Simulation summary

We ran scalar-relativistic CCSD(T) on an isolated neutral V–Pt atom pair (b = 0 trajectory on the lowest electronic state found, as a function of relative translational energy) (remark: not checked against measurements) and found that its distance of closest approach (at 300 eV) is 0.855 Å, its distance of closest approach (at 1000 eV) is 0.640 Å and its distance of closest approach (at 3000 eV) is 0.4588 Å.

When an isolated neutral Mn–Tc atom pair (b = 0 trajectory on the lowest electronic state found, as a function of relative translational energy) is calculated with scalar-relativistic MP2 (remark: not checked against measurements; less sure, as one determinant describes the pair poorly), the distance of closest approach (at 3 eV) is 1.744 Å.

We ran scalar-relativistic MP2 on an isolated pair of neutral Cl and Ta atoms (lowest electronic state found, head-on collision, by centre-of-mass energy) (remark: not checked against measurements; lacks spin-orbit coupling, which matters here) and found that its distance of closest approach (at 10 eV) is 1.509 Å, its distance of closest approach (at 30 eV) is 1.316 Å and its distance of closest approach (at 100 eV) is 1.056 Å.

When an isolated neutral Tc–Pb atom pair (b = 0 trajectory on the lowest electronic state found, as a function of relative translational energy) is calculated with scalar-relativistic PBE0 (remark: not checked against measurements), the distance of closest approach (at 300 eV) is 0.995 Å, the distance of closest approach (at 1000 eV) is 0.748 Å and the distance of closest approach (at 3000 eV) is 0.547 Å.

When an isolated neutral B–Sr atom pair (b = 0 trajectory on the lowest electronic state found, as a function of relative translational energy) is calculated with scalar-relativistic LDA (remark: not checked against measurements), the distance of closest approach (at 1000 eV) is 0.3711 Å and the distance of closest approach (at 3000 eV) is 0.224 Å.

We ran scalar-relativistic CCSD(T) on an isolated pair of neutral Sc and Ru atoms (lowest electronic state found, head-on collision, by centre-of-mass energy) (remark: not checked against measurements) and found that its distance of closest approach (at 10 eV) is 1.380 Å, its distance of closest approach (at 30 eV) is 1.223 Å, its distance of closest approach (at 100 eV) is 1.004 Å, its distance of closest approach (at 300 eV) is 0.800 Å, its distance of closest approach (at 1000 eV) is 0.583 Å and its distance of closest approach (at 3000 eV) is 0.400 Å.

We ran scalar-relativistic CCSD(T) on an isolated neutral Cu–Cs atom pair (b = 0 trajectory on the lowest electronic state found, as a function of relative translational energy) (remark: not checked against measurements) and found that its distance of closest approach (at 1 eV) is 2.038 Å, its distance of closest approach (at 3 eV) is 1.877 Å, its distance of closest approach (at 10 eV) is 1.632 Å, its distance of closest approach (at 30 eV) is 1.381 Å and its distance of closest approach (at 100 eV) is 1.105 Å.

We ran scalar-relativistic Hartree-Fock on an isolated neutral P–Cd atom pair (b = 0 trajectory on the lowest electronic state found, as a function of relative translational energy) (remark: not checked against measurements) and found that its distance of closest approach (at 1000 eV) is 0.552 Å and its distance of closest approach (at 3000 eV) is 0.3752 Å.

When an isolated neutral Ne–P atom pair (b = 0 trajectory on the lowest electronic state found, as a function of relative translational energy) is calculated with scalar-relativistic PBE0 (remark: not checked against measurements), the distance of closest approach (at 1 eV) is 2.137 Å, the distance of closest approach (at 3 eV) is 1.759 Å, the distance of closest approach (at 10 eV) is 1.281 Å, the distance of closest approach (at 30 eV) is 1.014 Å, the distance of closest approach (at 100 eV) is 0.773 Å and the distance of closest approach (at 300 eV) is 0.571 Å.

We ran scalar-relativistic CCSD(T) on an isolated neutral Rb–In atom pair (b = 0 trajectory on the lowest electronic state found, as a function of relative translational energy) (remark: not checked against measurements) and found that its distance of closest approach (at 1 eV) is 2.538 Å, its distance of closest approach (at 3 eV) is 2.235 Å, its distance of closest approach (at 10 eV) is 1.861 Å, its distance of closest approach (at 30 eV) is 1.529 Å, its distance of closest approach (at 100 eV) is 1.193 Å and its distance of closest approach (at 300 eV) is 0.930 Å.

We ran scalar-relativistic MP2 on an isolated neutral Ba–Re atom pair (b = 0 trajectory on the lowest electronic state found, as a function of relative translational energy) (remark: not checked against measurements) and found that its distance of closest approach (at 300 eV) is 1.016 Å.

When an isolated neutral Si–Sr atom pair (b = 0 trajectory on the lowest electronic state found, as a function of relative translational energy) is calculated with scalar-relativistic LDA (remark: not checked against measurements), the distance of closest approach (at 1 eV) is 2.039 Å, the distance of closest approach (at 3 eV) is 1.855 Å, the distance of closest approach (at 10 eV) is 1.585 Å, the distance of closest approach (at 30 eV) is 1.322 Å, the distance of closest approach (at 100 eV) is 1.029 Å and the distance of closest approach (at 300 eV) is 0.747 Å.

We ran scalar-relativistic CCSD(T) on an isolated neutral He–Rb atom pair (b = 0 trajectory on the lowest electronic state found, as a function of relative translational energy) (remark: not checked against measurements) and found that its distance of closest approach (at 1000 eV) is 0.2452 Å and its distance of closest approach (at 3000 eV) is 0.1396 Å.

We ran scalar-relativistic ωB97M-V on an isolated neutral Sc–Lu atom pair (b = 0 trajectory on the lowest electronic state found, as a function of relative translational energy) (remark: not checked against measurements) and found that its distance of closest approach (at 1 eV) is 2.162 Å, its distance of closest approach (at 3 eV) is 1.894 Å, its distance of closest approach (at 10 eV) is 1.622 Å, its distance of closest approach (at 30 eV) is 1.353 Å, its distance of closest approach (at 100 eV) is 1.067 Å and its distance of closest approach (at 300 eV) is 0.834 Å.

We ran scalar-relativistic r2SCAN on an isolated neutral In–W atom pair (b = 0 trajectory on the lowest electronic state found, as a function of relative translational energy) (remark: not checked against measurements) and found that its distance of closest approach (at 300 eV) is 0.979 Å, its distance of closest approach (at 1000 eV) is 0.738 Å and its distance of closest approach (at 3000 eV) is 0.543 Å.

We ran scalar-relativistic MP2 on an isolated neutral B–Co atom pair (b = 0 trajectory on the lowest electronic state found, as a function of relative translational energy) (remark: not checked against measurements) and found that its distance of closest approach (at 100 eV) is 0.674 Å, its distance of closest approach (at 300 eV) is 0.4972 Å, its distance of closest approach (at 1000 eV) is 0.3147 Å and its distance of closest approach (at 3000 eV) is 0.1939 Å.